| Compound | Symmetry | Method | Result |
|---|---|---|---|
| intermetallic Mg$_{2}$Ni$_{2}$RuZn$_{5}$ | #127 | DFT-r2SCAN | (ρλ)_max (worst transport axis) 30.3 ×10⁻¹⁶ Ω m²; spin polarisation of the current 22 % |
| intermetallic Li$_{5}$Pd$_{6}$Sn | #65 | DFT-r2SCAN | (ρλ)_max (worst transport axis) 17.6 ×10⁻¹⁶ Ω m² |